Computed values

Q: What does r2SCAN give for Ba2CaBr6 (#189)?
A: The volume is 31 Å^3/atom.

Q: What does r2SCAN give for TiTa8 (#139)?
A: The width of the photon-energy interval showing hyperbolic behaviour is 0.00 eV, the CIELAB chroma is 14, the lightness in CIE L*a*b* colour space is 69, the color coordinate a* is 14, the b* is -1 and the smallest principal value of ħω_p is 6.30 eV.

Q: What does r2SCAN give for C15 ThOs2?
A: The net magnetization is 0.0 μB/atom.

Task: estimate the r2SCAN+rVV10 result for KNa4H4F (#87).
Answer: ρ 1.71 g/cc, energy above the convex hull of competing phases 33 meV/atom and crystal binding energy relative to isolated atoms 2.37 eV/atom